Compound  Symmetry  Functional  Result
triclinic As₂Ge₃Sr₁₆Te₇  P1, triclinic  hybrid DFT (HSE06)  theoretical least direct gap 1.38 eV; theoretical band gap with spin-orbit coupling 1.34 eV
orthorhombic Ba₂In₂Se₅  Pbca, orthorhombic  hybrid DFT (HSE06)  theoretical least direct gap 2.36 eV
tetragonal CuGaTe₄Zn₂  I4̄2m, tetragonal  hybrid DFT (HSE06)  theoretical least direct gap 1.75 eV; theoretical band gap with spin-orbit coupling 1.49 eV
Ag2HgGeTeS3  Cm  hybrid DFT (HSE06)  theoretical least direct gap 0.88 eV
monoclinic Be₈Se₉  C2/c, monoclinic  hybrid DFT (HSE06)  theoretical least direct gap 3.08 eV
orthorhombic AsCuMnO₄  Cmcm, orthorhombic  r2SCAN+U  theoretical least direct gap 1.21 eV
CuGa3TeS4  P1  hybrid DFT (HSE06)  theoretical least direct gap 2.40 eV; theoretical band gap with spin-orbit coupling 2.37 eV
tetragonal Cu₂LiTaTe₄  P4̄2m, tetragonal  hybrid DFT (HSE06)  theoretical least direct gap 2.08 eV; theoretical band gap with spin-orbit coupling 1.59 eV
trigonal Hf₂N₂Se  P3̄m1, trigonal  hybrid DFT (HSE06)  theoretical least direct gap 2.83 eV; theoretical band gap with spin-orbit coupling 1.25 eV; density 10.30 g/cm³; energy above competing phases 16 meV/atom
triplite-type Cd₂FO₄P  -  hybrid DFT (HSE06)  theoretical least direct gap 4.48 eV; theoretical band gap with spin-orbit coupling 4.27 eV; density 5.27 g/cm³; energy above competing phases -45 meV/atom
AlAsO4  P-1  DFT (r2SCAN)  theoretical least direct gap 4.42 eV
trigonal O₁₄P₄SiTi  P3̄, trigonal  hybrid DFT (HSE06)  theoretical least direct gap 5.09 eV
tetragonal Ag₂HgSe₄Si  I4̄, tetragonal  hybrid DFT (HSE06)  theoretical least direct gap 1.41 eV; theoretical band gap with spin-orbit coupling 1.32 eV
triclinic Hf₉O₂₁TaTl  P1̄, triclinic  hybrid DFT (HSE06)  theoretical least direct gap 3.76 eV
rhombohedral BiCs₄F₁₂Pb₂Tl  R3̄, rhombohedral  PBE0  theoretical least direct gap 5.35 eV; theoretical band gap with spin-orbit coupling 4.43 eV; density 5.62 g/cm³; energy above competing phases 5 meV/atom
trigonal C₂O₆Ti  P3̄, trigonal  HSEsol  theoretical least direct gap 4.19 eV; density 2.72 g/cm³; energy above competing phases 2 meV/atom